Computed values

Within r²SCAN+rVV10, CuAuSe2 (P42/mmc) (NM calculation) is found to have a computed bandgap energy of 0.0 eV.

Fe8Al (R-3) was studied in r²SCAN, where its computed bandgap energy equals 0.0 eV.

Within HSE, WRe4OsC3 (P63mc) is found to have a computed bandgap energy of 0.0 eV.

W10O3N15 (Cm) was studied in HSE, where its computed bandgap energy equals 0.9 eV.

La2MgIn (Pm-3m) was studied in r²SCAN, where its computed bandgap energy equals 0.0 eV.

Within HSE, (CH3F)2(Cl2) (P21/c) is found to have a computed bandgap energy of 4.6 eV.

Within r²SCAN, Sr2Y2O5 (P21/m) is found to have a computed bandgap energy of 3.5 eV.

Within r²SCAN, BaLaIn4 (Pmma) is found to have a computed bandgap energy of 0.0 eV.

Within HSE, BaCrRuH7 (P42/mmc) is found to have a computed bandgap energy of 0.5 eV.

Within r²SCAN+U, NaCrF6 (R-3) is found to have a computed bandgap energy of 0.8 eV.

Within r²SCAN, Tl5PbSi3 (P21/m) is found to have a computed bandgap energy of 0.0 eV.

Within r²SCAN+rVV10, FeScGeSe5 (P21/m) is found to have a computed bandgap energy of 0.1 eV.

FeB-type HfB (Pnma) (no spin) was studied in r²SCAN, where its computed bandgap energy equals 0.0 eV. In the lab, HfB (cubic, Fm-3m) shows a band gap of 0 eV (a metal, no gap).

ZnZrN2 (I41/amd) was studied in HSE, where its computed bandgap energy equals 1.8 eV.

Within r²SCAN+rVV10, Ti3NbP5 (C2/m) is found to have a computed bandgap energy of 0.0 eV.

Within r²SCAN+rVV10, nitronium nitrate (N2O5) (NM calculation) is found to have a computed bandgap energy of 1.6 eV.

Within r²SCAN+U, Hf2TiO5 (Cmcm) (no spin) is found to have a computed bandgap energy of 0.5 eV.

Within r²SCAN, Mn4Si3 (I222) is found to have a computed bandgap energy of 0.0 eV.

Within r²SCAN, YGaO3 (C2/c) is found to have a computed bandgap energy of 4.0 eV.

NiTeO4 (P21/c) was studied in PBE0, where its computed bandgap energy equals 3.6 eV.

Within HSE, K6MnGa3O8(OH)4F2 (P1) is found to have a computed bandgap energy of 1.9 eV.

Within HSE, MgSc2TiS6 (R-3) is found to have a computed bandgap energy of 1.8 eV.

Y8MnFe3Sc3AlO24 (Cc) was studied in HSE, where its computed bandgap energy equals 2.7 eV.

Within HSE, Cd2Sb2O7 (P21) is found to have a computed bandgap energy of 1.4 eV.

Rb3S2F (P4/mmm) was studied in HSE, where its computed bandgap energy equals 2.4 eV.

TmCuZnAs2 (P3m1) was studied in r²SCAN (remark: 4f levels left out), where its computed bandgap energy equals 0.3 eV.

Rh5B2 (C2/c) (no spin) was studied in r²SCAN, where its computed bandgap energy equals 0.0 eV.

Pd2InSb3 (C2221) (NM calculation) was studied in r²SCAN+rVV10, where its computed bandgap energy equals 0.0 eV.

CdGaBiSe (R3m) was studied in r²SCAN+D4, where its computed bandgap energy equals 0.0 eV.

Within r²SCAN, MoCu3 (P-1) (NM calculation) is found to have a computed bandgap energy of 0.0 eV.

Within DD-r²SCANH with spin-orbit coupling, Na2ZnOF2 (Cmc21) is found to have a computed bandgap energy of 7.0 eV.

Within r²SCAN, RhRu2O6 (Cmmm) is found to have a computed bandgap energy of 0.0 eV.